Simulation summary

KScW2O8 (No. 15) by r2SCAN meta-GGA -> nearest neighbours (W–O) 1.80 Å, nearest neighbours (Sc–O) 2.11 Å, nearest neighbours (K–O) 2.71 Å
Li4TiOsO6 (No. 5) by r2SCAN meta-GGA -> nearest neighbours (Ti–O) 1.94 Å, nearest neighbours (Os–O) 1.96 Å, nearest neighbours (Li–O) 2.02 Å
MgPtAg2 (No. 123) by r2SCAN meta-GGA -> nearest neighbours (Ag–Ag) 2.80 Å, nearest neighbours (Mg–Pt) 2.80 Å
NiMnP2O7 (No. 5) by r2SCAN+U -> nearest neighbours (P–O) 1.51 Å, nearest neighbours (Ni–O) 2.06 Å, nearest neighbours (Mn–O) 2.12 Å
C28H40N4O4 (No. 2) by r2SCAN+rVV10 -> nearest neighbours (H–N) 1.04 Å, nearest neighbours (C–H) 1.08 Å, nearest neighbours (C–O) 1.26 Å, nearest neighbours (N–N) 1.26 Å, nearest neighbours (C–C) 1.38 Å
CeNCl (No. 129) by r2SCAN meta-GGA -> nearest neighbours (Ce–N) 2.28 Å, nearest neighbours (Ce–Cl) 3.14 Å
LiInZrS4 (No. 74) by r2SCAN meta-GGA -> nearest neighbours (Li–S) 2.44 Å, nearest neighbours (Zr–S) 2.57 Å, nearest neighbours (In–S) 2.59 Å
BaZnAlSi2 (No. 119) by r2SCAN meta-GGA -> nearest neighbours (Si–Si) 2.52 Å, nearest neighbours (Al–Si) 2.61 Å, nearest neighbours (Zn–Si) 2.61 Å, nearest neighbours (Ba–Zn) 3.41 Å
HfRu3C (Pm-3m) by r2SCAN meta-GGA -> nearest neighbours (Ru–C) 2.03 Å, nearest neighbours (Hf–Ru) 2.87 Å
BaRhIn (No. 198) by r2SCAN meta-GGA -> nearest neighbours (Rh–In) 2.61 Å, nearest neighbours (Ba–Rh) 3.21 Å
MgZr5In3 (No. 193) by r2SCAN meta-GGA -> nearest neighbours (Zr–In) 2.91 Å, nearest neighbours (Mg–Mg) 3.01 Å, nearest neighbours (Zr–Zr) 3.01 Å
Ca2Al5 (C2/m) by r2SCAN meta-GGA -> nearest neighbours (Al–Al) 2.66 Å, nearest neighbours (Ca–Al) 3.12 Å
Ge(SO4)2·2H2O (No. 14) by r2SCAN+rVV10 -> nearest neighbours (H–O) 1.00 Å, nearest neighbours (S–O) 1.44 Å, nearest neighbours (Ge–O) 1.87 Å
SrMg6Zn2 (No. 123) by r2SCAN meta-GGA -> nearest neighbours (Zn–Zn) 2.52 Å, nearest neighbours (Mg–Zn) 2.81 Å, nearest neighbours (Mg–Mg) 3.17 Å, nearest neighbours (Sr–Zn) 3.44 Å
Na3Pm3HfS8 (No. 166) by r2SCAN+rVV10 -> nearest neighbours (Hf–S) 2.58 Å, nearest neighbours (Pm–S) 2.79 Å, nearest neighbours (Na–S) 2.88 Å
Sc5InGa3 (No. 193) by r2SCAN meta-GGA -> nearest neighbours (Sc–Ga) 2.77 Å, nearest neighbours (Sc–In) 2.94 Å, nearest neighbours (Sc–Sc) 3.03 Å